Calculated properties

formula  symmetry  system  functional  result
HfTe4  P4/nbm  -  r2SCAN+rVV10  density 7.43 g/cm3; energy relative to competing phases 66 meV per atom; E_coh 3.87 eV per atom
In3BO6  Pnma  -  hybrid DFT (HSE06)  net magnetic moment μ 0.0 Bohr magnetons per atom
Th3Pd3Sb4  I-43d  -  DFT (r2SCAN)  density 10.24 g/cm3; energy relative to competing phases -178 meV per atom; E_coh 5.17 eV per atom
RbYPt4  R-3m  -  DFT (r2SCAN)  average volume per atom 20 Å3/atom
LaScGeTe  P4_2/mmc  -  DFT (r2SCAN)  net magnetic moment μ 0.0 Bohr magnetons per atom
Ga2S3  P-3c1  -  r2SCAN+rVV10  shear modulus μ 14 GPa; elastic modulus 35 GPa
LiAl7V5S16  P1  -  r2SCAN+rVV10  theoretical bandgap energy 1.5 eV
LiMoO2  P-1  hydrogen at an interstitial site (H(i))  r2SCAN, against HSE06's band edges  E_f(H_i⁺, E_F = E_VBM) 1.65 eV